{"compound": "β-Si₃N₄(0001) functionalized with Si-H (6.0 nm⁻²) and NH (6.0 nm⁻²)", "system": "reaction Si-H* + HfCl4 → Si-HfCl3* + HCl, 1.50 nm² cell", "method": "rev-vdW-DF2//r2SCAN+rVV10", "remark": "r2SCAN+rVV10 missed its lab check on barriers", "activation barrier relative to the adsorbed state [eV]": 2.18, "TS energy relative to separated reactants [eV]": 1.61}
{"compound": "gas-phase reaction GaCpCl2 → GaCl2 + Cp", "method": "a collision-limit estimate on ωB97M-V//PBE0-D3(BJ)", "remark": "not checked against measurements", "upper bound on log10(k∞/s⁻¹) at 200 °C": -8.2, "upper bound on log10(k∞/s⁻¹) at 300 °C": -3.4, "upper bound on log10(k∞/s⁻¹) at 400 °C": 0.0}
{"compound": "hexagonal La2O3", "space_group": "P-3m1", "system": "interstitial N, with the pure elements as reservoirs", "method": "HSE06 hybrid DFT", "remark": "a lower state may be missing; not checked against measurements", "defect formation energy at mid-gap [eV]": 3.52, "equilibrium charge state for a mid-gap Fermi level [e]": -1, "ΔEf(q = +3) with the Fermi energy at the VBM [eV]": -1.50, "ΔEf(q = +2) with the Fermi energy at the VBM [eV]": -0.30, "ΔEf(q = +1) with the Fermi energy at the VBM [eV]": 1.36, "ΔEf(q = 0) with the Fermi energy at the VBM [eV]": 3.64}
{"compound": "gaseous Ru(acac)(cod)⁺", "system": "triplet, cation of: (acetylacetonato)(1,5-cyclooctadiene)ruthenium", "method": "ωB97M-V//ωB97X-D3(BJ)", "singlet–triplet electronic energy gap (ES − ET) [eV]": 0.28}
{"compound": "an isolated pair of neutral O atoms", "system": "lowest electronic state found, relative to the separate atoms", "method": "scalar-relativistic MP2", "remark": "not checked against measurements", "interaction potential at an internuclear distance of 0.07 Å [eV]": 8411.1, "interaction potential at an internuclear distance of 0.1 Å [eV]": 5022.1, "interaction potential at an internuclear distance of 0.125 Å [eV]": 3523.8, "interaction potential at an internuclear distance of 0.15 Å [eV]": 2581.6, "interaction potential at an internuclear distance of 0.2 Å [eV]": 1524.0, "interaction potential at an internuclear distance of 0.25 Å [eV]": 993.9}
{"compound": "gas-phase reaction VCl3(NHtBu) → VCl3 + NHtBu", "method": "a collision-limit estimate on r2SCAN-D4//PBE0-D3(BJ)", "remark": "not checked against measurements", "upper bound on log10(k∞/s⁻¹) at 200 °C": -13.5, "upper bound on log10(k∞/s⁻¹) at 300 °C": -7.7, "upper bound on log10(k∞/s⁻¹) at 400 °C": -3.6}
{"compound": "the aqueous cleavage of the Si-N bond of Si(OH)2-NH in the ring Si(OH)2NH(SiH2NH)3 (a cluster model of silicon nitride) by HF with H3O⁺", "system": "3 further explicit waters, etchant at 1 mol/L, its parts already together, associative path", "method": "PBE0-D3(BJ)/SMD//B3LYP-D4", "remark": "this method missed its lab check", "ΔGRC relative to isolated reactants (T = 25 °C) [kJ/mol]": 5.5, "free energy of TS1 (Si–F formation with H transfer) relative to the isolated reactants at 25 °C [kJ/mol]": 27.3, "Gibbs free energy of the intermediate (adduct) relative to the separated reactants at 25 °C [kJ/mol]": -6.1, "free energy of the second transition state (Si–N bond breaking) relative to the isolated reactants at 25 °C [kJ/mol]": 3.3, "relative free energy of the product complex (PC) at 25 °C, with the sum of the isolated reactants set to zero [kJ/mol]": -70.2}
{"compound": "non-crystalline SiO₂ carrying 4.1 OH per nm² of surface", "system": "Cl atom (in Cl2Hf; bonded to Hf; one of 2 alike) of the adsorbed product of the step O-H* + O-HfCl3* → (O)2HfCl2* + HCl (earlier: HfCl4 binds at O-H and loses Cl as HCl), coverage 0.69 per nm²", "method": "PBEsol ΔSCF on r2SCAN+rVV10 geometries", "remark": "not checked against measurements; one small patch, and a learned potential made the glass; the surface is metastable, as it has a lower form; the product may have lower forms", "Cl 2p3/2 BE shift (reference: Cl attached to Hf in HfCl₄ vapor) [eV]": -0.80}
{"compound": "adsorbate-free cubic-phase TaN(100) with structural distortion", "system": "surface Ta atom (bonded to 5 N, and to F of the adsorbate; 0.5 Å below the adsorbate-free surface's top heavy atom; one of 3 alike) beside reacted hexafluorobutadiene (split into C4F2 (on N and Ta) and 4 × F (on Ta)), coverage 0.65 per nm²", "method": "r2SCAN on r2SCAN+rVV10 geometries", "remark": "the thin slab distorts; the surface is metastable, as it has a lower form; other products may be lower", "net Bader charge of the tantalum atom in the ground state [e]": 2.18, "Ta Bader charge (core-hole state, incl. hole charge) [e]": 1.69, "difference between the highest and lowest initial-state Ta 4f7/2 shifts of like atoms [eV]": 0.18}
{"compound": "uncovered (0001) face of ruthenium", "system": "band of the C-C stretch of CH bonded to two C and Ru (mixed with the bend of CH bonded to two C and Ru; the 3rd highest in wavenumber of 4 such; one mode per cell) at the reacting site after the step aniline → NHPh* + H* (aniline dissociates at a bond to H), 1.0 nm² cell", "method": "rev-vdW-DF2", "remark": "such values missed their lab check in r2SCAN+rVV10; the product may have lower forms", "harmonic frequency [cm⁻¹]": 965}
{"compound": "AlHI₂(ads) on Al₃Ta(110) with Al termination", "method": "detailed balance with unit sticking on RPBE//rev-vdW-DF2", "remark": "the same calculation in rev-vdW-DF2 missed its lab check on binding energies", "log10(kd/s⁻¹) for desorption at 200 °C": 0.2, "log10(kd/s⁻¹) for desorption at 300 °C": 3.2, "log10(kd/s⁻¹) for desorption at 400 °C": 5.2}
{"compound": "CH₃Cl* -> CH₃* + Cl* on RhSi(011) with the MnP structure, Si-terminated, in the b < a < c setting", "method": "rev-vdW-DF2", "remark": "not checked against measurements", "reaction energy with each species adsorbed separately [eV]": -1.94}
{"compound": "isolated neutral Ar–Pd atom pair", "system": "lowest electronic state found", "method": "scalar-relativistic r2SCAN", "ε_HOMO(R = 0.25 Å) [eV]": -6.73, "ε_HOMO(R = 0.3 Å) [eV]": -5.89, "ε_HOMO(R = 0.35 Å) [eV]": -6.80, "ε_HOMO(R = 0.4 Å) [eV]": -5.06, "ε_HOMO(R = 0.45 Å) [eV]": -3.89, "ε_HOMO(R = 0.5 Å) [eV]": -3.33}
{"compound": "isolated neutral Li–Co atom pair", "system": "lowest electronic state found, head-on collision, by centre-of-mass energy", "method": "scalar-relativistic r2SCAN", "remark": "not checked against measurements; r2SCAN's free Co atom has a configuration that isn't the lowest in CCSD(T)", "classical turning point at 1 eV [Å]": 1.475, "classical turning point at 3 eV [Å]": 1.294, "classical turning point at 10 eV [Å]": 1.041, "classical turning point at 30 eV [Å]": 0.827, "classical turning point at 100 eV [Å]": 0.605}
{"compound": "pristine (-111) facet of m-HfO₂", "system": "F atom (bonded to C, and to Hf of the surface) of intact adsorbed hexafluoroacetylacetone (enol), coverage 0.76 per nm²", "method": "r2SCAN ΔSCF on r2SCAN+rVV10 geometries", "remark": "not checked against measurements; at best metastable, as a reacted form is lower", "ΔBE(F 1s) relative to F in gas-phase hfacH with F–C bond length 1.32 Å [eV]": -1.46, "initial-state part of the F 1s shift (relative to F bonded to C in gaseous Hhfac, 1.32 Å from its heavy neighbour) [eV]": 0.05, "final-state (screening) part of the F 1s shift (relative to F bonded to C in gaseous Hhfac, 1.32 Å from its heavy neighbour) [eV]": -1.51}
{"compound": "amorphous In-Ga oxide (In:Ga = 1:1)", "system": "In atom (bonded to 5 O; to 4 O without the defect; 3.31 Å from the defect) at an O vacancy (charge +2; the missing O was bonded to 3 In and 1 Ga; nearest metals Ga at 2.0 Å, In at 2.3 Å, In at 2.5 Å, In at 2.7 Å and In at 3.3 Å)", "method": "LAK on r2SCAN geometries", "remark": "such values missed their lab check, which had only other elements; a learned potential made the glass", "¹¹⁵In C_Q [MHz]": 258}